{"compound": "hexagonal CdSe(11-20) deposited on TlAlF4(001)", "method": "r2SCAN+rVV10", "work of separation (WoS) [J/m2]": 0.279, "minimum interfacial distance [Å]": 3.24, "potential step due to the interface dipole [eV]": 0.756}
{"compound": "rhombohedral MoS2(0001) deposited on ZrOS(110)", "method": "r2SCAN+rVV10", "work of separation (WoS) [J/m2]": 0.286, "minimum interfacial distance [Å]": 3.06, "potential step due to the interface dipole [eV]": -0.126}